| Crystal | Symmetry | Method | Volume [Å³ per atom] |
|---|---|---|---|
| ordered CdSe₀.₅Te₀.₅ | R3̄m, No. 166 | PET-OMat-S (machine-learned potential) | 26 |